Simulation summary

When Zr$_{2}$NbC$_{2}$ [C2/m] is calculated with DFT-r2SCAN, the plasma frequency is 3.28 eV, the Fermi velocity v$_{F}$ (rms) is 3.60 ×10⁵ m/s, the ρλ is 18.3 ×10⁻¹⁶ Ω m², the ω$_{p}$,min is 2.91 eV, the maximum plasma frequency is 3.74 eV and the resistivity × MFP along the best axis is 16.1 ×10⁻¹⁶ Ω m². We ran DFT-r2SCAN on ZrAg2Zn9 [R-3m] and found that its plasma frequency is 2.95 eV, its Fermi velocity v$_{F}$ (rms) is 3.89 ×10⁵ m/s, its ρλ is 25.9 ×10⁻¹⁶ Ω m², its ω$_{p}$,min is 2.79 eV, its maximum plasma frequency is 3.03 eV and its resistivity × MFP along the best axis is 23.7 ×10⁻¹⁶ Ω m². We ran DFT-r2SCAN on NiCu$_{5}$In$_{2}$ [P4/mmm] and found that its plasma frequency is 7.66 eV, its Fermi velocity v$_{F}$ (rms) is 9.27 ×10⁵ m/s, its ρλ is 8.04 ×10⁻¹⁶ Ω m², its ω$_{p}$,min is 7.30 eV, its maximum plasma frequency is 7.83 eV and its resistivity × MFP along the best axis is 7.73 ×10⁻¹⁶ Ω m². When LaZnGa4 [P6/mmm] is calculated with DFT-r2SCAN, the plasma frequency is 5.11 eV, the Fermi velocity v$_{F}$ (rms) is 8.05 ×10⁵ m/s, the ρλ is 16.0 ×10⁻¹⁶ Ω m², the ω$_{p}$,min is 3.63 eV, the maximum plasma frequency is 5.70 eV and the resistivity × MFP along the best axis is 13.1 ×10⁻¹⁶ Ω m². When Y$_{12}$Co$_{6}$Cu [Im$\bar{3}$] is calculated with DFT-r2SCAN, the plasma frequency is 1.44 eV, the Fermi velocity v$_{F}$ (rms) is 1.64 ×10⁵ m/s, the ρλ is 42.8 ×10⁻¹⁶ Ω m² and the spin polarization of the current is 19 %. We ran DFT-r2SCAN on NbPd$_{4}$Zn$_{5}$ [P4/mmm] and found that its plasma frequency is 5.20 eV, its Fermi velocity v$_{F}$ (rms) is 7.00 ×10⁵ m/s, its ρλ is 13.6 ×10⁻¹⁶ Ω m², its ω$_{p}$,min is 5.00 eV, its maximum plasma frequency is 5.57 eV and its resistivity × MFP along the best axis is 11.9 ×10⁻¹⁶ Ω m². When Cu$_{5}$Sn [Cmmm] is calculated with DFT-r2SCAN, the plasma frequency is 7.86 eV, the Fermi velocity v$_{F}$ (rms) is 10.6 ×10⁵ m/s, the ρλ is 8.70 ×10⁻¹⁶ Ω m², the ω$_{p}$,min is 7.65 eV, the maximum plasma frequency is 8.18 eV and the resistivity × MFP along the best axis is 8.08 ×10⁻¹⁶ Ω m². We ran DFT-r2SCAN on Zr$_{6}$C$_{2}$NSe$_{3}$ [C2/m] and found that its plasma frequency is 3.40 eV, its Fermi velocity v$_{F}$ (rms) is 3.45 ×10⁵ m/s, its ρλ is 16.5 ×10⁻¹⁶ Ω m², its ω$_{p}$,min is 1.17 eV, its maximum plasma frequency is 4.12 eV and its resistivity × MFP along the best axis is 11.5 ×10⁻¹⁶ Ω m².